Computed values

## Na6MgBr6Cl2 (Fm-3m, cubic)
DFT-HSE06 results
theoretical direct band gap: 5.78 eV
theoretical electronic band gap E_g with SOC included: 5.61 eV
theoretical smallest direct gap including spin–orbit coupling (SOC): 5.61 eV

## BaYMnS4 (P-1, triclinic)
DFT-HSE06 results
theoretical direct band gap: 1.28 eV